Calculated properties

Within PBE0-D3(BJ), gaseous BCl2(NHiPr) is found to have a B-Cl distance (centre to ligand) of 1.764 Å, a B-N distance (centre to ligand) of 1.382 Å, an intrinsic atomic orbital charge on the central B of 0.23 e and a Bader charge on the central B of 2.13 e. an intermediate formed when NiCl2 undergoes gas-phase ligand exchange with BH3 to yield NiHCl and BH2Cl (triplet, with both the old and the new bonds) was studied in ωB97X-D3(BJ), where its B-Cl distance (bond that the reaction forms) equals 1.90 Å and its B-Cl Mayer bond order (bond that the reaction forms) equals 0.88. Within ωB97X-D3(BJ), the gas-phase conversion of BCl3 to BCl2SiCl3 via silylation by Si2Cl6 with release of SiCl4 is found to have a B-Cl distance (reacting bond in the first reactant) of 1.74 Å, a B-Cl Mayer bond order (reacting bond in the first reactant) of 1.33, a Hirshfeld charge on the B in the first reactant of 0.16 e, a Si-Si distance (reacting bond in the second reactant) of 2.31 Å, a Si-Si Mayer bond order (reacting bond in the second reactant) of 0.90 and a Hirshfeld charge on the Si at the reaction site in the second reactant of 0.24 e. an intermediate of the gas-phase ligand exchange BCl3 + Al(N(CH3)2)3 → BCl2N(CH3)2 + Al(N(CH3)2)2Cl (singlet, with both the old and the new bonds) was studied in ωB97X-D3(BJ), where its B-Cl distance (bond that the reaction breaks) equals 2.02 Å, its B-Cl Mayer bond order (bond that the reaction breaks) equals 0.74, its Al-N distance (bond that the reaction breaks) equals 1.99 Å, its Al-N Mayer bond order (bond that the reaction breaks) equals 0.65, its B-N distance (bond that the reaction forms) equals 1.56 Å and its B-N Mayer bond order (bond that the reaction forms) equals 0.91.